DFT results

1. Nb$_{4}$CrN$_{5}$ (I4/m, #87), (001) surface plane, slab thickness = 6.5 Å: HSE06 hybrid DFT calculated bandgap energy 0.0 eV
2. LuNiAl2 (Cmcm), (001) surface, 13.5 Å film: v2-sregTM DOS within ~0.2 eV of E$_{F}$ 0.548 states/eV per atom
3. Na5BrI4 (I4/mmm), (110) surface, 12.7 Å film: HISS+SOC calculated direct gap E$_{g}$,dir 4.833 eV
4. Be$_{2}$Hf (P6/mmm, #191): HSE06 hybrid DFT calculated bandgap energy 0.0 eV
5. ZnOsF$_{6}$ (R-3, #148), Bi-on-Os substitution, 1/4 substitution: r2SCAN meta-GGA unit-cell parameter a 5.075 Å, length of lattice vector c 14.39 Å, ⟨d⟩ from the doped site to its 6 NNs 2.254 Å, ΔV/V (per-atom volumes) 6.391 %
6. Mg$_{2}$NiGa$_{8}$ (Cmmm, #65): HSE06 hybrid DFT DOS within ~0.4 eV of E$_{F}$ 0.305 states/eV per atom
7. MoNiCu$_{2}$ (P4mm, #99), (110) surface plane, slab thickness = 9.1 Å: r²SCAN+rVV10 DOS within ~0.2 eV of E$_{F}$ 0.759 states/eV per atom
8. hcp Sn (P63/mmc), (11-20) surface, 6.7 Å film: rVV10 (remark: doubtful) DOS within ~0.2 eV of E$_{F}$ 0.374 states/eV per atom
9. NiAs-type MoN (P63/mmc): vdW-DF-cx DOS within ~0.4 eV of E$_{F}$ 0.488 states/eV per atom
10. NbWPtAl$_{5}$ (Pmm2, #25): GGA-PBEsol DOS within ~0.4 eV of E$_{F}$ 0.438 states/eV per atom
11. VPdNi$_{6}$ (P4/mmm, #123), neutral Ni on the Pd site, 32-atom host supercell, chemical potentials taken from the elemental phases: GGA-PBEsol formation enthalpy 0.0 eV
12. InP (P63/mmc): GGA-PBEsol calculated bandgap energy 0.0 eV [expt.: InP (phase not stated): band gap = 1.35 eV (p-type layer)]
13. Nb$_{3}$Ru, thin film exposing the (010) face, around 9 Å thick, {110} surface in the parent cubic setting: GGA-PBEsol unit-cell parameter a 3.196 Å, b 9.079 Å, average nearest-neighbour interatomic distance 2.687 Å, separation of the outermost nuclei along the surface normal 6.763 Å
14. Cd5HgS3Se3 (Cm): TM calculated largest gap near E$_{F}$ 0.668 eV, calculated electronic gap between occupied and empty levels 0.668 eV
15. La6PSb5 (C2/m), (010) surface, 13.5 Å film: r2SCAN meta-GGA work function φ 3.7 eV
16. Ru3Ir (Pmmn), (100) surface, 8.5 Å film: r2SCAN meta-GGA DOS within ~0.2 eV of E$_{F}$ 1.049 states/eV per atom
17. Ba$_{6}$O$_{5}$F (C2/m, #12): r2SCAN meta-GGA volume 21 Å³ per atom
18. ordered AgAl$_{0.75}$Ga$_{0.25}$Te$_{2}$ (P1, #1): HSE06 hybrid DFT enthalpy of formation -0.4 eV/atom
19. WRh$_{3}$ (P6$_{3}$/mmc, #194), (10-10) surface plane, slab thickness = 4.7 Å: GGA-PBEsol calculated bandgap energy 0.0 eV
20. PdZn$_{8}$ (I4/mmm, #139): GGA-PBEsol DOS within ~0.4 eV of E$_{F}$ 0.264 states/eV per atom
21. TiNbCAs (P-6m2, #187): PET-MAD-S 1.6 (machine-learned potential) B$_{0}$ 180 GPa
22. MoAl$_{5}$ (P6$_{3}$22, #182), In-on-Mo substitution, 1/8 substitution: r2SCAN meta-GGA DOS within ~0.4 eV of E$_{F}$ 0.275 states/eV per atom
23. TaRu$_{5}$Si$_{4}$ (P4/mmm, #123): GGA-PBEsol volume 13 Å³ per atom
24. Ir3Rh (P4/mmm), neutral Ir-on-Rh antisite, 32-atom cell: r²SCAN+SOC DOS within ~0.4 eV of E$_{F}$ 0.981 states/eV per atom